| formula | symmetry | theory | remark | slope of ln(magnetic moment) vs. ln(volume) | bulk modulus B [GPa] |
|---|---|---|---|---|---|
| Zr2MnIr3 intermetallic | R-3m, #166 | r2SCAN meta-GGA | - | 1.00 | 220 |
| HoTi2Ga4 intermetallic | I4/mmm, #139 | r2SCAN meta-GGA | 4f moments left out | 1.22 | 103 |